Compound & Space group & Case & Method & Remark & Result \\
\hline
Au5Cu6Zn & Immm & Hg substituting for Au (site 2 of 3), 1 in 15 & r2SCAN & - & substitution energy 0.5 eV \\
lithium zinc orthogermanate (Li$_2$ZnGeO$_4$) & Pmn2$_1$, orthorhombic & neutral germanium vacancy, supercell of 32 atoms & r2SCAN+D3(BJ) & - & net spin moment of the cell 4 μB; largest spin moment on one atom 0.792 μB \\
Au$_7$InSn$_2$Sb$_2$ (gold indium tin antimonide) & Fmmm, orthorhombic & silver substituting for gold (6-fold site), 1 in every 14 substituted & r2SCAN & - & density of states within about 0.4 eV of the Fermi level 0.420 states/eV per atom \\
CsRbH$_2$Cl$_4$ & I422, tetragonal & (100) surface plane, film thickness 7.2 Å & PBEsol & - & ionization potential 7.3 eV \\
Co3Ni4Al7 & P4mm & - & r2SCAN & - & lattice constant a 2.827 Å; lattice constant c 20.16 Å \\
rhombohedral barium bismuth oxide & - & palladium substituting for bismuth (site 2 of 2), 1 in every 8 substituted & r2SCAN+D3(BJ) & - & substitution energy 1.7 eV \\
Cs$_2$PdCuCl$_6$ (cesium palladium copper chloride) & I4/mmm, tetragonal & iodine substituting for chlorine (next to 1 Cu), 1 in every 24 substituted & HSE06 & - & density of states within about 0.4 eV of the Fermi level 0.186 states/eV per atom \\
In$_2$GaAl$_4$P$_7$ (indium gallium aluminum phosphide) & Imm2, orthorhombic & neutral aluminum antisite on the indium site, 28 atoms per supercell, pure elements as reference & r2SCAN & - & formation energy -0.8 eV \\
Cs$_2$MgBr$_2$Cl$_2$ & I4/mmm, tetragonal & - & PBEsol & - & formation energy -2.0 eV/atom \\
CaNbB$_4$ (calcium niobium boride) & P6/mmm, hexagonal & (11$\bar{2}$0) surface plane, film thickness 7.7 Å & PBEsol & - & surface energy 2.8 J/m2 \\
Fe$_6$Co$_4$PtNi intermetallic & P4mm, tetragonal & - & r2SCAN & - & density of states within about 0.4 eV of the Fermi level 0.576 states/eV per atom; spin polarisation near the Fermi level -55.75 %; largest spin moment on one atom 3.274 μB \\
MnSn intermetallic & P6/mmm, hexagonal & (10$\bar{1}$1) surface plane, film thickness 10.6 Å & HSE06 & - & computed band gap 0.0 eV \\
La$_2$Rh intermetallic & R$\bar{3}$m, rhombohedral & - & PET-OMat-S (machine-learned potential) & without LO-TO splitting & highest zone-center phonon 126 cm-1 \\
HfZrCoSi2 & I-4m2 & (100) surface, 7.6 Å film & HSE06 & doubtful: it includes the strain energy of another functional's geometry & surface energy 1.8 J/m2 \\
Cs$_2$K$_2$ZnSb$_2$ (cesium potassium zinc antimonide) & R$\bar{3}$m, rhombohedral & germanium substituting for antimony, 1 in every 8 substituted & PBE0 & doubtful & computed widest gap near the Fermi level 1.407 eV; computed gap between filled and empty levels 1.407 eV \\
Ga$_2$Al$_2$As$_3$Sb & P3m1, trigonal & beryllium substituting for aluminum (site 2 of 2), 1 in every 8 substituted & PBEsol & - & substitution energy 0.7 eV \\